Computed values

GeSiO4 [Pc], (010) surface, 10.2 Å film; PBEsol; mean nearest-neighbor separation 1.647 Å; geometric slab thickness excluding atomic radii 6.885 Å; minimum interatomic distance 1.601 Å
PdP$_{2}$ [C2/c, No. 15], (001) surface, 5.0 Å film; PBEsol; mean nearest-neighbor separation 2.239 Å; geometric slab thickness excluding atomic radii 3.635 Å; minimum interatomic distance 2.194 Å
In2S3 [R-3c], (0001) surface, 8.7 Å film; LDA; mean nearest-neighbor separation 2.551 Å; geometric slab thickness excluding atomic radii 5.970 Å; minimum interatomic distance 2.489 Å
PdAuSn$_{6}$Bi$_{2}$ [P2, No. 3], (001) surface, 17.6 Å film; PBEsol; mean nearest-neighbor separation 2.809 Å; geometric slab thickness excluding atomic radii 14.78 Å; minimum interatomic distance 2.728 Å
CuMnSe$_{2}$ [R$\bar{3}$m, No. 166], (11$\bar{2}$0) surface, 5.6 Å film; PBE; mean nearest-neighbor separation 2.512 Å; geometric slab thickness excluding atomic radii 3.555 Å; minimum interatomic distance 2.441 Å
TiPS$_{3}$ [R$\bar{3}$, No. 148], free-standing 2D crystal, 3 layers; PBE+D3(BJ); mean nearest-neighbor separation 2.148 Å; vertical height h between the lowest and highest atoms 15.41 Å; average interlayer spacing 6.118 Å
GeCrTe$_{3}$ [R$\bar{3}$, No. 148], free-standing 2D crystal, 1 layer; r2SCAN+D3(BJ); mean nearest-neighbor separation 2.585 Å; vertical height h between the lowest and highest atoms 3.472 Å; unit cell dimension a 6.851 Å
CoAl, (110) film, about 8 Å thick, with Ti for the outermost Al; PBEsol; mean nearest-neighbor separation 2.427 Å; vertical height h between the lowest and highest atoms 6.267 Å; substituent–host NN distance in the slab 2.461 Å
Bi$_{3}$SbTe$_{6}$ [Cm, No. 8], free-standing 2D crystal, 1 layer; PBE+D3(BJ); mean nearest-neighbor separation 3.056 Å; vertical height h between the lowest and highest atoms 7.562 Å; unit cell dimension a 4.318 Å; unit cell dimension b 7.498 Å
Ga$_{2}$AlN$_{3}$ [P3m1, No. 156], (11$\bar{2}$0) surface, 4.7 Å film; PBEsol; mean nearest-neighbor separation 1.847 Å; geometric slab thickness excluding atomic radii 3.303 Å; minimum interatomic distance 1.797 Å
ordered Ga$_{0.5}$Al$_{0.5}$N [P3m1, No. 156], (11$\bar{2}$0) surface, 6.3 Å film; PBE; mean nearest-neighbor separation 1.853 Å; geometric slab thickness excluding atomic radii 4.867 Å; minimum interatomic distance 1.803 Å
YGa$_{2}$ [P6/mmm, No. 191], (11$\bar{2}$0) surface, 8.5 Å film; PBE; mean nearest-neighbor separation 2.729 Å; geometric slab thickness excluding atomic radii 6.905 Å; minimum interatomic distance 2.496 Å